First-principles data

formula & space group & system & functional & result \\
\hline
CsVCl6 & F-43m & - & MACE-MPA-0 (machine-learned potential) & longitudinal speed of sound in a polycrystal 1.103 km/s; transverse speed of sound in a polycrystal 0.523 km/s; elastic Debye temperature 51.41 K \\
Hf4TaW3Si4 & I-42m & -2.25% biaxial strain in the (001) plane & DFT-PBEsol & volume 16.2 Å³/atom \\